First-principles data

TaCoGa in P-62m
functional: DFT-r2SCAN
lightness (L*): 79
CIELAB red-green coordinate a*: 0.00
yellowness (b*): 1
chroma C*: 1

KS₈Sc₅ in C2/m
functional: r2SCAN shifted to the HSE06 gap
calculated energy difference ΔE (absorption onset minus band gap): 0.53 eV
direct absorption onset at α = 10 μm⁻¹: 3.38 eV
direct-transition absorption coefficient α(589 nm): 0.00 per μm
maximum theoretical PV efficiency for a 0.5-micrometer-thick absorber (direct absorption only): 4.7 %

Fe₃O₁₄P₄Zn in P2₁/c
functional: r2SCAN+U
first-neighbor distance r(P–O): 1.49 Å
first-neighbor distance r(Fe–O): 2.01 Å
first-neighbor distance r(Zn–O): 2.15 Å

AlLaSe₃ in C2/m
functional: r2SCAN+rVV10
electron effective mass along the b axis: 0.52 m_0
m_e* (11° from [101̄]): 0.65 m_0
electron effective mass at 30° from the normal to the ab plane: 0.83 m_0

AlGeP in P3m1
functional: DFT-r2SCAN
electron effective mass in the ab plane: 0.41 m_0
effective mass of electrons along the crystallographic c axis: 0.33 m_0

C14H20O5 in P21
functional: r2SCAN+rVV10
effective mass of electrons: 4.30 m_0

Rb2HoYS4 in P2/m
functional: DFT-HSE06
remark: 4f levels left out
calculated band-gap energy: 3.23 eV

CoCuS₂ in P2₁/m
functional: r2SCAN shifted to the HSE06 gap
calculated energy difference ΔE (absorption onset minus band gap): 0.78 eV
direct absorption onset at α = 10 μm⁻¹: 2.18 eV
direct-transition absorption coefficient α(589 nm): 3.3 per μm
maximum theoretical PV efficiency for a 0.5-micrometer-thick absorber (direct absorption only): 12.0 %

Pt₃S₈V₂ in Pbam
functional: DFT-r2SCAN
elastic tensor component C11: 50.2 GPa
elastic tensor component C12: 20.1 GPa
elastic tensor component C13: 14.8 GPa
elastic tensor component C22: 65.4 GPa
elastic tensor component C23: 18.0 GPa
elastic tensor component C33: 156 GPa

GeHoPd₂ in Pnma
functional: DFT-r2SCAN
number of 4p electrons per germanium atom in filled states: 3.0
centroid of the occupied Ge 4p PDOS (E_F = 0): -3.60 eV

double perovskite La₂MgO₆Zr
functional: DFT-r2SCAN
Bader partial charge averaged over La sites: 2.13 e
Bader partial charge averaged over Mg sites: 1.76 e
Bader partial charge averaged over Zr sites: 2.59 e
Bader partial charge averaged over O sites: -1.44 e

C₁₈H₁₂ClCu₂N₄O₂ in Ama2
functional: r2SCAN+rVV10
spin splitting between the valence band edges: 0.08 eV
energy of the other spin channel's band edge above the conduction band minimum: 0.40 eV

Ba₃NaNd₃O₂₀Si₆ in Ama2
functional: DFT-r2SCAN
Bader partial charge averaged over Na sites: 0.90 e
Bader partial charge averaged over Ba sites: 1.66 e
Bader partial charge averaged over Nd sites: 2.28 e
Bader partial charge averaged over Si sites: 3.31 e
Bader partial charge averaged over O sites: -1.63 e

Al₅Ir₂Y in Immm, recoil-free γ-ray resonance absorption by iridium-193
functional: DFT-r2SCAN
Ir isomer shift relative to Ir metal: 1.32 mm/s

BaP₂W₂ in I4/mmm
functional: DFT-r2SCAN
average Bader volume of Ba: 25.4 Å3
average Bader volume of W: 16.9 Å3
average Bader volume of P: 22.8 Å3

AlK₃Te₃ in P2₁/c
functional: r2SCAN+SOC
energy separation of the spin-split valence bands: 0.00 meV
linear spin-splitting coefficient for holes: 0.00 eV Å
conduction-band spin splitting: 0.00 meV
k-linear conduction-band spin-splitting coefficient: 0.00 eV Å